Task: estimate the r2SCAN+U+rVV10 result for Na₂Mn₂(C₂O₄)₃·2H₂O (space group P2₁/c).
Answer: O 2p PDOS per atom integrated over occupied states 4.8 and barycentre of the filled part of the O 2p band referenced to the valence band edge Ev -4.60 eV

Q: What does r²SCAN give for Zr2CuZn3 (space group P63/mmc)?
A: The V/N is 16.2 Å^3/atom.

Task: estimate the r²SCAN result for BaNi₂Rh (space group R3m).
Answer: main component Vzz of the EFG tensor at Ba -15.9 ×10²¹ V/m², electric field gradient asymmetry η at the barium nucleus 0.00, abs(CQ) for Ba 90.9 MHz, highest NQR transition frequency for Ba 45.5 MHz, main component Vzz of the EFG tensor at Rh 5.87 ×10²¹ V/m² and electric field gradient asymmetry η at the rhodium nucleus 0.00

Task: estimate the r²SCAN result for AuAlBi (space group P4/nmm).
Answer: Au 5d PDOS per atom integrated over occupied states 9.6, centre of gravity of the occupied Au 5d states with respect to the Fermi energy -5.74 eV, Al 3p PDOS per atom integrated over occupied states 2.1, centre of gravity of the occupied Al 3p states with respect to the Fermi energy -4.64 eV, Bi 6s PDOS per atom integrated over occupied states 1.9 and centre of gravity of the occupied Bi 6s states with respect to the Fermi energy -10.85 eV